r2SCAN+rVV10 gives Co_3 on TiN(111) terminated by a complete O layer in the sites of the next N layer, with one-third of the O atoms carrying H (remark: an idealized termination; this method missed its lab check; reactions weren't searched for, so a lower one may exist) a ΔE (surface-bond-breaking vs lowest-energy intact configuration) of -2.53 eV. r2SCAN+rVV10 predicts that the W6 cluster on a (101)-oriented α-cristobalite SiO$_2$ substrate with an areal density of 4.9 Si-CH$_3$/nm² (remark: this method missed its lab check; reactions weren't searched for, so a lower one may exist) has a ΔE (surface-bond-breaking vs lowest-energy intact configuration) of -1.81 eV. GGA-PBEsol predicts that a supported Mn_2 cluster on the θ-TaN(0001) surface with a complete NH layer in the next N positions (remark: an idealized termination; the same calculation in r2SCAN+rVV10 missed its lab check; reactions weren't searched for, so a lower one may exist) has a ΔE (surface-bond-breaking vs lowest-energy intact configuration) of -1.23 eV. r2SCAN+rVV10 predicts that Mo2 cluster adsorbed on clean IrO$_2$(110) (remark: the thin slab distorts; this method missed its lab check; reactions weren't searched for, so a lower one may exist) has a ΔE (surface-bond-breaking vs lowest-energy intact configuration) of -1.76 eV. r2SCAN+rVV10 gives W_3 cluster on the clean m-WO$_3$(001) surface (remark: this method missed its lab check; reactions weren't searched for, so a lower one may exist) a ΔE (surface-bond-breaking vs lowest-energy intact configuration) of -1.24 eV. r2SCAN+rVV10 gives Fe_5/CH$_3$–Si(111) (one CH$_3$ on each top-layer Si atom) (remark: this method missed its lab check; reactions weren't searched for, so a lower one may exist) a ΔE (surface-bond-breaking vs lowest-energy intact configuration) of 0.12 eV. r2SCAN+rVV10 gives Mn3/MoS$_2$ monolayer, freestanding, with 1 in 16 top S atoms vacant (remark: this method missed its lab check; reactions weren't searched for, so a lower one may exist) a ΔE (surface-bond-breaking vs lowest-energy intact configuration) of -1.79 eV.